Computed values

Crystal	Symmetry	System	Functional	Result
ordered Na₀.₅Li₀.₅PF₆	#166	cell parameters taken from NaLiSb₂F₁₂	GGA-PBE	mean nearest-neighbor separation 1.748 Å; average distance from the P site to its 6 nearest neighbors 1.646 Å
TaNbFe4In2	R-3m	+2.4% biaxial strain in the (0001) plane, other dimensions held	GGA-PBE	mean nearest-neighbor separation 2.646 Å; shortest bond length from Ta to its first coordination sphere 2.635 Å; distance from Ta to its farthest first-shell neighbor 2.710 Å
delta-NbN	-	cell parameters taken from ZrN	GGA-PBEsol	mean nearest-neighbor separation 2.272 Å; average distance from the Nb site to its 6 nearest neighbors 2.272 Å
Sn3S2Se	P-3m1	+3.6% shear strain between [0001] and [1-100]	GGA-PBE	mean nearest-neighbor separation 2.894 Å; shortest bond length from S to its first coordination sphere 2.878 Å; distance from S to its farthest first-shell neighbor 2.961 Å
AlB2-type YB₂	-	(0001)-plane biaxial strain: +2.4%, cell clamped out of plane	GGA-PBE	mean nearest-neighbor separation 2.210 Å; shortest bond length from Y to its first coordination sphere 2.738 Å; distance from Y to its farthest first-shell neighbor 2.738 Å
CuCd	#38	cell parameters taken from AuCu	GGA-PBEsol	mean nearest-neighbor separation 2.607 Å; average distance from the Cd site to its 10 nearest neighbors 2.696 Å
Mo₂WNb	#35	+3% [100] uniaxial strain, lateral dimensions fixed	GGA-PBE	mean nearest-neighbor separation 2.762 Å; shortest bond length from Nb to its first coordination sphere 2.798 Å; distance from Nb to its farthest first-shell neighbor 3.288 Å
SnBi	#225	+2% [110] uniaxial strain, lateral dimensions fixed	GGA-PBE	mean nearest-neighbor separation 3.185 Å; shortest bond length from Sn to its first coordination sphere 3.185 Å; distance from Sn to its farthest first-shell neighbor 3.217 Å
CoVGe	#194	cell parameters taken from MnCoGe	GGA-PBEsol	mean nearest-neighbor separation 2.384 Å; average distance from the V site to its 14 nearest neighbors 2.620 Å
Cs2S	P63/mmc	on the lattice of Cs2Se	GGA-PBEsol	mean nearest-neighbor separation 3.582 Å; average distance from the S site to its 3 nearest neighbors 3.423 Å
RbCu4Te3	P4/mmm	+4.5% biaxial strain in the (001) plane, other dimensions held	r²SCAN	mean nearest-neighbor separation 2.793 Å; shortest bond length from Cu to its first coordination sphere 2.616 Å; distance from Cu to its farthest first-shell neighbor 3.097 Å
NbTaPdSe₆	-	two-dimensional structure, cell parameters taken from PdTaNbS₆	LDA	mean nearest-neighbor separation 2.484 Å; separation of the outermost nuclei along the surface normal 4.029 Å; average distance from the Se site to its 3 nearest neighbors 2.546 Å
CdGeI₆	-	two-dimensional structure, -0.8% equibiaxial in-plane strain	GGA-PBEsol	mean nearest-neighbor separation 2.777 Å; separation of the outermost nuclei along the surface normal 3.285 Å; shortest bond length from I to its first coordination sphere 2.754 Å; distance from I to its farthest first-shell neighbor 2.933 Å
Nb₆TaC₇	#166	cell parameters taken from TaNb₆N₇	GGA-PBE	mean nearest-neighbor separation 2.208 Å; average distance from the C site to its 6 nearest neighbors 2.211 Å
AlCoRu	#63	(001)-plane biaxial strain: +3%, cell clamped out of plane	GGA-PBEsol	mean nearest-neighbor separation 2.462 Å; shortest bond length from Ru to its first coordination sphere 2.482 Å; distance from Ru to its farthest first-shell neighbor 3.023 Å
NiCoFePt	#25	cell parameters taken from MnFeCoNi	GGA-PBEsol	mean nearest-neighbor separation 2.366 Å; average distance from the Pt site to its 12 nearest neighbors 2.469 Å